Calculated properties

compound  system  method  remark  result
amorphous InGaZnO_x (In/Ga/Zn molar ratio 10/1/1)  In atom (bonded to 4 O at 2.03 to 2.12 Å), defect-free, quenched sample 6  HSE06 on r²SCAN geometries  such values missed their lab check, which had only other elements; a learned potential made the glass  quadrupole coupling C_Q of ¹¹⁵In -246 MHz
amorphous In-Ga-Zn oxide (In:Ga:Zn = 3:2:1)  In atom (bonded to 6 O; 3.65 Å from the defect) (the lower in coupling of 2 such) at interstitial H (charge -1; as H on metal; nearest metals Ga at 1.6 Å, Ga at 2.9 Å, In at 3.0 Å, Zn at 3.5 Å and Ga at 3.5 Å)  DFT (r2SCAN)  such values missed their lab check, which had only other elements; a learned potential made the glass; usually not the lowest form at this charge  quadrupole coupling C_Q of ¹¹⁵In -115 MHz; field-gradient asymmetry η 0.45
amorphous In-Zn oxide (In:Zn = 1:5)  In atom (bonded to 5 O at 2.09 to 2.27 Å), defect-free, quenched sample 3  HSE06 on r²SCAN geometries  such values missed their lab check, which had only other elements; a learned potential made the glass  quadrupole coupling C_Q of ¹¹⁵In -177 MHz
am-In2O3  In atom (bonded to 6 O at 2.10 to 2.29 Å) (the higher in coupling of 2 such), defect-free, quenched sample 7  DFT (r2SCAN)  such values missed their lab check, which had only other elements; a learned potential made the glass  quadrupole coupling C_Q of ¹¹⁵In 260 MHz; field-gradient asymmetry η 0.30
a-InGaO (In:Ga = 2:1)  In atom (bonded to 6 O; to 5 O without the defect; 2.82 Å from the defect) at an O vacancy (charge 0; the missing O was bonded to 2 In and 2 Ga; nearest metals Ga at 1.6 Å, Ga at 1.7 Å, In at 2.6 Å, In at 2.8 Å and Ga at 3.4 Å)  DFT (r2SCAN)  such values missed their lab check, which had only other elements; a learned potential made the glass; includes a lasting rearrangement of the glass  quadrupole coupling C_Q of ¹¹⁵In -215 MHz; field-gradient asymmetry η 0.48
amorphous InGaZnO_x (In/Ga/Zn molar ratio 4/1/1)  In atom (bonded to 6 O; 2.66 Å from the defect) at interstitial H (charge -1; as a hydroxyl; nearest metals In at 2.6 Å, In at 2.7 Å, In at 2.7 Å, In at 3.0 Å and In at 3.1 Å)  DFT (r2SCAN)  such values missed their lab check, which had only other elements; a learned potential made the glass; it may ionize in a larger cell; metals trap two of the electrons, and in HSE06 such forms are almost never as stable as charge +1  quadrupole coupling C_Q of ¹¹⁵In -135 MHz; field-gradient asymmetry η 0.81
amorphous In-Ga-Zn oxide (In:Ga:Zn = 3:1:1)  In atom (bonded to 5 O and 1 H; to 6 O without the defect; 2.10 Å from the defect) at an O vacancy holding one H (charge -1; as H on metal; the missing O was bonded to 2 In and 2 Zn; nearest metals Zn at 1.8 Å, Zn at 1.9 Å, In at 2.1 Å, In at 2.6 Å and Zn at 3.7 Å)  HSE06 on r²SCAN geometries  such values missed their lab check, which had only other elements; a learned potential made the glass; it may ionize in a larger cell; metals trap two of the electrons, and in HSE06 such forms are almost never as stable as charge +1  quadrupole coupling C_Q of ¹¹⁵In -192 MHz
a-InZnO (In:Zn = 1:1)  In atom (bonded to 5 O at 2.06 to 2.24 Å), defect-free, quenched sample 5  HSE06 on r²SCAN geometries  such values missed their lab check, which had only other elements; a learned potential made the glass  quadrupole coupling C_Q of ¹¹⁵In -147 MHz
amorphous InGaZnO_x (In/Ga/Zn molar ratio 1/3/2)  In atom (bonded to 6 O; 2.04 Å from the defect) at an O vacancy (charge +2; the missing O was bonded to 1 In, 2 Ga and 1 Zn; nearest metals In at 2.0 Å, Ga at 2.3 Å, Zn at 2.4 Å, Ga at 2.4 Å and In at 2.7 Å)  HSE06 on r²SCAN geometries  such values missed their lab check, which had only other elements; a learned potential made the glass; includes a lasting rearrangement of the glass  quadrupole coupling C_Q of ¹¹⁵In 265 MHz
amorphous In-Zn oxide (In:Zn = 2:1)  In atom (bonded to 5 O; 3.04 Å from the defect) at interstitial H (charge +1; as a hydroxyl; nearest metals In at 2.5 Å, In at 2.6 Å, Zn at 2.7 Å, In at 2.8 Å and Zn at 2.9 Å)  DFT (r2SCAN)  such values missed their lab check, which had only other elements; a learned potential made the glass; the sign means little, as η is near 1  quadrupole coupling C_Q of ¹¹⁵In -115 MHz; field-gradient asymmetry η 0.99
a-InGaO (In:Ga = 1:2)  In atom (bonded to 6 O; to 5 O without the defect; 2.04 Å from the defect) at an O vacancy with one H 4.3 Å away (charge +1; as H on metal; the missing O was bonded to 1 In and 2 Ga; the metals nearest to the vacant site are Ga at 1.9 Å, In at 2.0 Å, Ga at 2.3 Å, In at 2.9 Å and Ga at 3.5 Å)  DFT (r2SCAN)  such values missed their lab check, which had only other elements; a learned potential made the glass  quadrupole coupling C_Q of ¹¹⁵In -270 MHz; field-gradient asymmetry η 0.26
amorphous InGaZnO_x (In/Ga/Zn molar ratio 1/1/2)  In atom (bonded to 5 O; 2.73 Å from the defect) at an O vacancy (charge +2; the missing O was bonded to 1 In and 2 Zn; nearest metals Zn at 2.0 Å, Zn at 2.4 Å, In at 2.7 Å, Ga at 3.1 Å and Ga at 3.5 Å)  LAK on r²SCAN geometries  such values missed their lab check, which had only other elements; a learned potential made the glass  quadrupole coupling C_Q of ¹¹⁵In -403 MHz
am-InGaZnO4  In atom (bonded to 5 O; to 6 O without the defect; 2.57 Å from the defect) at interstitial H (charge +1; as a hydroxyl; nearest metals Zn at 2.6 Å, In at 2.6 Å, Ga at 2.6 Å, In at 2.7 Å and Zn at 2.8 Å)  LAK on r²SCAN geometries  such values missed their lab check, which had only other elements; a learned potential made the glass; includes a lasting rearrangement of the glass  quadrupole coupling C_Q of ¹¹⁵In -229 MHz
amorphous InGaZnO_x (In/Ga/Zn molar ratio 5/1/3)  In atom (bonded to 6 O; 3.48 Å from the defect) at an O vacancy (charge +2; the missing O was bonded to 2 In and 2 Zn; nearest metals Zn at 2.4 Å, In at 2.6 Å, Zn at 2.6 Å, In at 2.7 Å and In at 3.3 Å)  DFT (r2SCAN)  such values missed their lab check, which had only other elements; a learned potential made the glass; includes a lasting rearrangement of the glass  quadrupole coupling C_Q of ¹¹⁵In -184 MHz; field-gradient asymmetry η 0.40
amorphous In-Ga-Zn oxide (In:Ga:Zn = 1:2:1)  In atom (bonded to 5 O; to 6 O without the defect; 2.24 Å from the defect) at an O vacancy holding one H (charge +1; as H on metal; the missing O was bonded to 2 In, 1 Ga and 1 Zn; nearest metals Zn at 2.0 Å, In at 2.2 Å, In at 2.3 Å, Ga at 2.5 Å and In at 3.3 Å)  DFT (r2SCAN)  such values missed their lab check, which had only other elements; a learned potential made the glass  quadrupole coupling C_Q of ¹¹⁵In 273 MHz; field-gradient asymmetry η 0.53
a-InZnO (In:Zn = 1:2)  In atom (bonded to 6 O; 3.84 Å from the defect) at an O vacancy (charge 0; the missing O was bonded to 2 In and 2 Zn; nearest metals Zn at 2.1 Å, Zn at 2.2 Å, In at 2.3 Å, In at 2.6 Å and Zn at 3.3 Å)  LAK on r²SCAN geometries  such values missed their lab check, which had only other elements; a learned potential made the glass  quadrupole coupling C_Q of ¹¹⁵In 133 MHz
amorphous In-Ga-Zn oxide (In:Ga:Zn = 2:1:3)  In atom (bonded to 5 O at 2.09 to 2.19 Å), defect-free, quenched sample 7  DFT (r2SCAN)  such values missed their lab check, which had only other elements; a learned potential made the glass  quadrupole coupling C_Q of ¹¹⁵In 147 MHz; field-gradient asymmetry η 0.66
a-InZnO (In:Zn = 5:1)  In atom (bonded to 5 O; 2.42 Å from the defect) at an O vacancy (charge +2; the missing O was bonded to 4 In; nearest metals In at 2.1 Å, In at 2.4 Å, In at 2.6 Å, In at 3.1 Å and In at 3.1 Å)  HSE06 on r²SCAN geometries  such values missed their lab check, which had only other elements; a learned potential made the glass  quadrupole coupling C_Q of ¹¹⁵In -178 MHz
amorphous InGaZnO_x (In/Ga/Zn molar ratio 5/1/6)  In atom (bonded to 5 O; to 6 O without the defect; 2.65 Å from the defect) at an O vacancy (charge 0; the missing O was bonded to 1 In, 1 Ga and 2 Zn; nearest metals Ga at 1.4 Å, Zn at 1.6 Å, Zn at 1.7 Å, In at 2.7 Å and Zn at 3.3 Å)  DFT (r2SCAN)  such values missed their lab check, which had only other elements; a learned potential made the glass  quadrupole coupling C_Q of ¹¹⁵In 182 MHz; field-gradient asymmetry η 0.88
amorphous In-Ga oxide (In:Ga = 1:5)  In atom (bonded to 5 O; 3.87 Å from the defect) at an O vacancy holding two H (charge +2; as one H on metal and a hydroxyl; the missing O was bonded to 3 Ga; nearest metals Ga at 1.9 Å, Ga at 2.2 Å, Ga at 2.3 Å, In at 3.5 Å and Ga at 3.7 Å)  LAK on r²SCAN geometries  such values missed their lab check, which had only other elements; a learned potential made the glass  quadrupole coupling C_Q of ¹¹⁵In -290 MHz
amorphous In-Ga oxide (In:Ga = 1:1)  In atom (neighbours O at 2.05, 2.08, 2.17 and 2.24 Å; H at 1.75 Å; nearest metal Ga at 3.14 Å; 1.75 Å from the defect) at an O vacancy with one H 3.4 Å away (charge -1; as H on metal; the missing O was bonded to 3 In and 1 Ga; the metals nearest to the vacant site are In at 1.5 Å, In at 2.0 Å, Ga at 2.2 Å, In at 3.3 Å and Ga at 3.6 Å)  HSE06 on r²SCAN geometries  such values missed their lab check, which had only other elements; a learned potential made the glass; metals trap two of the electrons, and in HSE06 such forms are almost never as stable as charge +1  quadrupole coupling C_Q of ¹¹⁵In -240 MHz; field-gradient asymmetry η 0.52
amorphous InGaZnO_x (In/Ga/Zn molar ratio 1/1/4)  In atom (bonded to 5 O; 3.03 Å from the defect) at an O vacancy (charge +2; the missing O was bonded to 1 In and 2 Zn; nearest metals Zn at 1.9 Å, Zn at 2.2 Å, Zn at 2.6 Å, In at 3.0 Å and In at 3.4 Å)  DFT (r2SCAN)  such values missed their lab check, which had only other elements; a learned potential made the glass  quadrupole coupling C_Q of ¹¹⁵In 205 MHz; field-gradient asymmetry η 0.57
a-InZnO (In:Zn = 1:3)  In atom (bonded to 5 O; 3.67 Å from the defect) at an O vacancy holding one H (charge -1; as H on metal; the missing O was bonded to 3 In and 1 Zn; nearest metals Zn at 1.8 Å, In at 1.9 Å, Zn at 2.0 Å, In at 2.8 Å and In at 3.7 Å)  LAK on r²SCAN geometries  such values missed their lab check, which had only other elements; a learned potential made the glass; it may ionize in a larger cell; metals trap two of the electrons, and in HSE06 such forms are almost never as stable as charge +1; includes a lasting rearrangement of the glass  quadrupole coupling C_Q of ¹¹⁵In 189 MHz
amorphous InGaZnO_x (In/Ga/Zn molar ratio 2/3/1)  In atom (bonded to 5 O; to 4 O without the defect; 2.72 Å from the defect) at interstitial H (charge -1; as a hydroxyl; nearest metals Ga at 2.5 Å, In at 2.6 Å, In at 2.7 Å, In at 3.0 Å and In at 3.2 Å)  HSE06 on r²SCAN geometries  such values missed their lab check, which had only other elements; a learned potential made the glass; it may ionize in a larger cell; metals trap two of the electrons, and in HSE06 such forms are almost never as stable as charge +1  quadrupole coupling C_Q of ¹¹⁵In -245 MHz
amorphous InGaZnO_x (In/Ga/Zn molar ratio 4/2/3)  In atom (with a share of the trapped electrons; neighbours O at 2.14, 2.15 and 2.24 Å; nearest metal Zn at 2.52 Å; 1.83 Å from the defect) at an O vacancy with one H 2.7 Å away (charge -1; as H on metal; the missing O was bonded to 1 In, 1 Ga and 1 Zn; the metals nearest to the vacant site are Zn at 1.8 Å, In at 1.8 Å, In at 2.8 Å, In at 2.9 Å and Ga at 3.1 Å)  HSE06 on r²SCAN geometries  such values missed their lab check, which had only other elements; a learned potential made the glass; metals trap two of the electrons, and in HSE06 such forms are almost never as stable as charge +1  quadrupole coupling C_Q of ¹¹⁵In -478 MHz; field-gradient asymmetry η 0.33
amorphous InGaZnO_x (In/Ga/Zn molar ratio 3/1/2)  In atom (bonded to 5 O; 3.19 Å from the defect) at interstitial H (charge -1; as H on metal; nearest metals In at 1.9 Å, In at 2.0 Å, Zn at 2.3 Å, Zn at 2.8 Å and In at 3.2 Å)  LAK on r²SCAN geometries  such values missed their lab check, which had only other elements; a learned potential made the glass; usually not the lowest form at this charge  quadrupole coupling C_Q of ¹¹⁵In -138 MHz
a-InGaO (In:Ga = 3:1)  In atom (bonded to 5 O; to 4 O without the defect; 3.88 Å from the defect) at an O vacancy holding two H (charge 0; as two H on metals; the missing O was bonded to 2 In and 2 Ga; nearest metals Ga at 1.8 Å, In at 2.3 Å, Ga at 2.5 Å, In at 2.6 Å and Ga at 3.5 Å)  LAK on r²SCAN geometries  such values missed their lab check, which had only other elements; a learned potential made the glass  quadrupole coupling C_Q of ¹¹⁵In -300 MHz